DFT results

crystal	symmetry	functional	result
C$_{13}$H$_{18}$O$_2$	P$\bar{1}$	r²SCAN+rVV10	shortest C–H distance 1.08 Å; shortest C–O distance 1.22 Å; distance between nearest carbon atoms 1.33 Å
V$_6$O$_5$F$_{19}$	Cm	r²SCAN+U+rVV10	shortest V–O distance 1.59 Å; shortest V–F distance 1.73 Å
ScMgCu$_2$	Fm$\bar{3}$m	r2SCAN	shortest Mg–Cu distance 2.75 Å; shortest Sc–Cu distance 2.75 Å
VRu$_2$Ir	Imm2	r2SCAN	shortest Ru–Ir distance 2.63 Å; shortest V–Ru distance 2.63 Å
MnRh$_4$Zn$_2$Sn	P4/mmm	r2SCAN	shortest Mn–Rh distance 2.63 Å; shortest Rh–Zn distance 2.63 Å; shortest Rh–Sn distance 2.66 Å
Pd$_3$AuSn	Cmcm	r2SCAN	shortest Pd–Au distance 2.76 Å; shortest Pd–Sn distance 2.76 Å; distance between nearest palladium atoms 2.79 Å
BaPd2Ga	P63/mmc	r2SCAN	shortest Pd–Ga distance 2.60 Å; shortest Ba–Pd distance 3.29 Å
GdHoCu$_2$O$_2$S$_2$	P4mm	r2SCAN	shortest Ho–O distance 2.21 Å; shortest Gd–O distance 2.25 Å; shortest Cu–S distance 2.38 Å